Zr7N8 in P-1 by r2SCAN+rVV10, from the optical spectrum → plasma energy of the free electrons 4.54 eV
Sc4CP2 in Pbam, orthorhombic, wavelength: 633, thickness: 10 by PBEsol, from the optical spectrum → plasma energy of the free electrons 2.53 eV